Simulation summary

amorphous Ga2O3, O atom (neighbours Ga at 1.88 Å (which has 4 O), Ga at 1.89 Å (4 O), Ga at 2.09 Å (4 O); 2.35 Å from the defect) at an O vacancy holding one H (charge 0; as H on metal; the missing O was bonded to 3 Ga; nearest metals Ga at 1.8 Å, Ga at 1.8 Å, Ga at 2.5 Å, Ga at 3.1 Å and Ga at 3.4 Å) by HSE06 on r2SCAN geometries (remark: not checked against measurements; a learned potential made the glass; this form is never the stable one in HSE06) => isotropic ¹⁷O hyperfine coupling -83.0 MHz, principal ¹⁷O hyperfine value (smallest in size) -73.0 MHz, principal ¹⁷O hyperfine value (middle in size) -74.0 MHz, principal ¹⁷O hyperfine value (largest in size) -102 MHz
underdense amorphous InGaZnO₄ of density 5.24 g/cm³, O atom (neighbours Zn at 1.92 Å (which has 4 O), In at 2.16 Å (5 O), In at 2.38 Å (4 O), In at 2.41 Å (6 O); 2.63 Å from the defect) at an O vacancy holding one H (charge 0; as H on metal; the missing O was bonded to 2 In and 2 Zn; nearest metals In at 2.1 Å, Zn at 2.4 Å, In at 2.4 Å, Zn at 2.6 Å and Ga at 4.1 Å) by LAK on r2SCAN geometries (remark: not checked against measurements; a learned potential made the glass; this form is never the stable one in HSE06) => isotropic ¹⁷O hyperfine coupling -53.2 MHz, principal ¹⁷O hyperfine value (smallest in size) -42.5 MHz, principal ¹⁷O hyperfine value (middle in size) -42.7 MHz, principal ¹⁷O hyperfine value (largest in size) -74.4 MHz
amorphous In-Ga-Zn-O (In:Ga:Zn = 1:1:2), O atom (neighbours Ga at 1.83 Å (which has 3 O), Zn at 1.94 Å (4 O), Zn at 1.97 Å (4 O); 2.73 Å from the defect) at an O vacancy (charge +1; the missing O was bonded to 1 In, 1 Ga and 2 Zn; nearest metals Zn at 1.8 Å, Ga at 1.9 Å, In at 2.2 Å, Zn at 2.4 Å and In at 3.4 Å) by LAK on r2SCAN geometries (remark: not checked against measurements; a learned potential made the glass; it may ionize in a larger cell; this form is never the stable one in HSE06) => isotropic ¹⁷O hyperfine coupling -50.6 MHz, principal ¹⁷O hyperfine value (smallest in size) -39.6 MHz, principal ¹⁷O hyperfine value (middle in size) -39.9 MHz, principal ¹⁷O hyperfine value (largest in size) -72.4 MHz
amorphous Ga-Zn-O with Ga:Zn = 1:1, O atom (neighbours Ga at 1.83 Å (which has 3 O), Zn at 1.94 Å (4 O), Zn at 1.98 Å (4 O); 2.82 Å from the defect) at an O vacancy holding one H (charge 0; as H on metal; the missing O was bonded to 2 Ga and 1 Zn; nearest metals Zn at 1.8 Å, Ga at 1.9 Å, Ga at 2.1 Å, Zn at 3.4 Å and Ga at 3.5 Å) by LAK on r2SCAN geometries (remark: not checked against measurements; a learned potential made the glass; this form is never the stable one in HSE06) => isotropic ¹⁷O hyperfine coupling -33.9 MHz, principal ¹⁷O hyperfine value (smallest in size) -22.8 MHz, principal ¹⁷O hyperfine value (middle in size) -23.5 MHz, principal ¹⁷O hyperfine value (largest in size) -55.6 MHz
amorphous In-Ga-Zn-O (In:Ga:Zn = 2:1:2), O atom (neighbours Zn at 1.97 Å (which has 4 O), In at 2.13 Å (5 O), In at 2.20 Å (4 O), In at 2.25 Å (6 O); 3.09 Å from the defect) at an O vacancy holding one H (charge 0; as H on metal; the missing O was bonded to 2 In and 1 Zn; nearest metals Zn at 1.8 Å, In at 2.1 Å, In at 2.4 Å, Zn at 2.9 Å and Ga at 3.6 Å) by HSE06 on r2SCAN geometries (remark: not checked against measurements; a learned potential made the glass; this form is never the stable one in HSE06) => isotropic ¹⁷O hyperfine coupling -80.0 MHz, principal ¹⁷O hyperfine value (smallest in size) -59.0 MHz, principal ¹⁷O hyperfine value (middle in size) -60.0 MHz, principal ¹⁷O hyperfine value (largest in size) -121 MHz
amorphous Ga-Zn-O with Ga:Zn = 1:2, O atom (neighbours Ga at 1.82 Å (which has 3 O), Zn at 1.92 Å (4 O), Zn at 2.04 Å (5 O); 2.93 Å from the defect) at an O vacancy (charge +1; the missing O was bonded to 2 Ga and 2 Zn; nearest metals Zn at 1.7 Å, Ga at 1.8 Å, Ga at 2.2 Å, Zn at 2.9 Å and Ga at 3.6 Å) by LAK on r2SCAN geometries (remark: not checked against measurements; a learned potential made the glass; this form is never the stable one in HSE06) => isotropic ¹⁷O hyperfine coupling -39.6 MHz, principal ¹⁷O hyperfine value (smallest in size) -26.2 MHz, principal ¹⁷O hyperfine value (middle in size) -26.4 MHz, principal ¹⁷O hyperfine value (largest in size) -66.3 MHz
amorphous In-Ga-Zn-O (In:Ga:Zn = 1:2:1), O atom (neighbours Ga at 1.90 Å (which has 4 O), Ga at 1.90 Å (4 O), Ga at 1.92 Å (3 O); 2.55 Å from the defect) at an O vacancy (charge +1; the missing O was bonded to 1 In, 1 Ga and 1 Zn; nearest metals Ga at 1.9 Å, Zn at 2.3 Å, In at 2.5 Å, Ga at 3.2 Å and Zn at 3.2 Å) by LAK on r2SCAN geometries (remark: not checked against measurements; a learned potential made the glass; this form is never the stable one in HSE06) => isotropic ¹⁷O hyperfine coupling -103 MHz, principal ¹⁷O hyperfine value (smallest in size) -93.0 MHz, principal ¹⁷O hyperfine value (middle in size) -94.0 MHz, principal ¹⁷O hyperfine value (largest in size) -123 MHz
amorphous In-Ga-Zn-O (In:Ga:Zn = 2:3:1), O atom (neighbours Ga at 1.87 Å (which has 4 O), In at 2.09 Å (4 O), In at 2.14 Å (5 O); 2.57 Å from the defect) at an O vacancy holding one H (charge 0; as H on metal; the missing O was bonded to 2 In, 1 Ga and 1 Zn; nearest metals In at 1.9 Å, In at 2.0 Å, In at 2.6 Å, In at 2.8 Å and Ga at 3.4 Å) by LAK on r2SCAN geometries (remark: not checked against measurements; a learned potential made the glass; this form is never the stable one in HSE06) => isotropic ¹⁷O hyperfine coupling -64.1 MHz, principal ¹⁷O hyperfine value (smallest in size) -50.5 MHz, principal ¹⁷O hyperfine value (middle in size) -50.9 MHz, principal ¹⁷O hyperfine value (largest in size) -90.9 MHz
amorphous In-Ga-Zn oxide (In:Ga:Zn = 4:2:3), O atom (neighbours Ga at 1.89 Å (which has 5 O), In at 2.15 Å (4 O), In at 2.22 Å (6 O); 3.09 Å from the defect) at an O vacancy (charge +1; the missing O was bonded to 1 In, 1 Ga and 1 Zn; nearest metals Ga at 1.7 Å, In at 2.0 Å, Zn at 2.3 Å, In at 3.2 Å and Zn at 3.4 Å) by HSE06 on r2SCAN geometries (remark: not checked against measurements; a learned potential made the glass; this form is never the stable one in HSE06) => isotropic ¹⁷O hyperfine coupling -48.2 MHz, principal ¹⁷O hyperfine value (smallest in size) -31.4 MHz, principal ¹⁷O hyperfine value (middle in size) -31.5 MHz, principal ¹⁷O hyperfine value (largest in size) -81.5 MHz
amorphous In-Ga-Zn-O (In:Ga:Zn = 1:3:6), O atom (neighbours Ga at 1.81 Å (which has 3 O), Ga at 1.83 Å (3 O), Zn at 2.04 Å (4 O); 2.63 Å from the defect) at an O vacancy holding one H (charge 0; as H on metal; the missing O was bonded to 1 Ga and 3 Zn; nearest metals Ga at 1.8 Å, Zn at 1.9 Å, Zn at 2.2 Å, Zn at 2.7 Å and Zn at 3.3 Å) by LAK on r2SCAN geometries (remark: not checked against measurements; a learned potential made the glass; this form is never the stable one in HSE06) => isotropic ¹⁷O hyperfine coupling -40.7 MHz, principal ¹⁷O hyperfine value (smallest in size) -29.2 MHz, principal ¹⁷O hyperfine value (middle in size) -29.3 MHz, principal ¹⁷O hyperfine value (largest in size) -63.7 MHz
amorphous In-Ga-Zn-O (In:Ga:Zn = 3:1:1), O atom (neighbours In at 2.11 Å (which has 5 O), In at 2.13 Å (6 O), In at 2.26 Å (7 O), In at 2.31 Å (6 O); 2.81 Å from the defect) at an O vacancy (charge +1; the missing O was bonded to 3 In; nearest metals In at 2.0 Å, In at 2.1 Å, In at 2.3 Å, In at 3.3 Å and Ga at 3.6 Å) by HSE06 on r2SCAN geometries (remark: not checked against measurements; a learned potential made the glass; it may ionize in a larger cell; this form is never the stable one in HSE06) => isotropic ¹⁷O hyperfine coupling -35.6 MHz, principal ¹⁷O hyperfine value (smallest in size) -30.5 MHz, principal ¹⁷O hyperfine value (middle in size) -30.7 MHz, principal ¹⁷O hyperfine value (largest in size) -45.6 MHz
amorphous Ga-Zn oxide (Ga:Zn = 5:1), O atom (neighbours Ga at 1.84 Å (which has 5 O), Zn at 1.89 Å (4 O), Zn at 1.90 Å (3 O); 2.58 Å from the defect) at an O vacancy holding two H (charge +1; as two H on metals; the missing O was bonded to 2 Ga and 2 Zn; nearest metals Ga at 2.0 Å, Zn at 2.0 Å, Zn at 2.3 Å, Ga at 2.4 Å and Ga at 3.3 Å) by HSE06 on r2SCAN geometries (remark: a learned potential made the glass; this form is never the stable one in HSE06) => isotropic ¹⁷O hyperfine coupling -22.4 MHz, principal ¹⁷O hyperfine value (smallest in size) -7.5 MHz, principal ¹⁷O hyperfine value (middle in size) -8.0 MHz, principal ¹⁷O hyperfine value (largest in size) -51.6 MHz
amorphous In-Ga-O with In:Ga = 1:5, O atom (neighbours Ga at 1.89 Å (which has 5 O), Ga at 1.96 Å (4 O), Ga at 2.02 Å (4 O), In at 2.58 Å (5 O); H at 2.29 Å; 1.7 Å from the defect) at an O vacancy holding one H (charge 0; as H on metal; the missing O was bonded to 3 Ga; nearest metals Ga at 1.7 Å, Ga at 1.8 Å, Ga at 2.2 Å, Ga at 3.4 Å and Ga at 3.5 Å) by r2SCAN (remark: not checked against measurements; a learned potential made the glass; it may ionize in a larger cell; this form is never the stable one in HSE06) => isotropic ¹⁷O hyperfine coupling -130 MHz, principal ¹⁷O hyperfine value (smallest in size) -113 MHz, principal ¹⁷O hyperfine value (middle in size) -114 MHz, principal ¹⁷O hyperfine value (largest in size) -162 MHz
amorphous In-Zn oxide (In:Zn = 5:1), O atom (neighbours Zn at 1.98 Å (which has 4 O), In at 2.11 Å (4 O), In at 2.19 Å (4 O), In at 2.31 Å (6 O); 2.42 Å from the defect) at an O vacancy (charge +1; the missing O was bonded to 3 In; nearest metals In at 2.0 Å, In at 2.0 Å, In at 2.3 Å, Zn at 3.4 Å and Zn at 3.5 Å) by HSE06 on r2SCAN geometries (remark: not checked against measurements; a learned potential made the glass; it may ionize in a larger cell; this form is never the stable one in HSE06) => isotropic ¹⁷O hyperfine coupling -112 MHz, principal ¹⁷O hyperfine value (smallest in size) -98.0 MHz, principal ¹⁷O hyperfine value (middle in size) -99.0 MHz, principal ¹⁷O hyperfine value (largest in size) -138 MHz
amorphous In-Ga-Zn-O (In:Ga:Zn = 2:1:3), O atom (neighbours Zn at 1.93 Å (which has 5 O), In at 2.03 Å (4 O), In at 2.08 Å (5 O); 3.21 Å from the defect) at an O vacancy (charge +1; the missing O was bonded to 1 In and 2 Zn; nearest metals Zn at 1.5 Å, In at 2.0 Å, Zn at 2.6 Å, Zn at 3.3 Å and Zn at 3.4 Å) by HSE06 on r2SCAN geometries (remark: not checked against measurements; a learned potential made the glass; it may ionize in a larger cell; this form is never the stable one in HSE06) => isotropic ¹⁷O hyperfine coupling -53.5 MHz, principal ¹⁷O hyperfine value (smallest in size) -40.4 MHz, principal ¹⁷O hyperfine value (middle in size) -41.0 MHz, principal ¹⁷O hyperfine value (largest in size) -79.0 MHz
amorphous In-Ga-Zn-O (In:Ga:Zn = 5:1:6), O atom (neighbours Zn at 2.00 Å (which has 5 O), Zn at 2.00 Å (4 O), Zn at 2.07 Å (4 O), In at 2.12 Å (3 O); 4.07 Å from the defect) at an O vacancy holding one H (charge 0; as H on metal; the missing O was bonded to 2 In and 2 Zn; nearest metals Zn at 1.9 Å, Zn at 2.1 Å, In at 2.1 Å, In at 2.3 Å and In at 3.7 Å) by r2SCAN (remark: not checked against measurements; a learned potential made the glass; this form is never the stable one in HSE06) => isotropic ¹⁷O hyperfine coupling -18.5 MHz, principal ¹⁷O hyperfine value (smallest in size) -5.1 MHz, principal ¹⁷O hyperfine value (middle in size) -5.2 MHz, principal ¹⁷O hyperfine value (largest in size) -45.1 MHz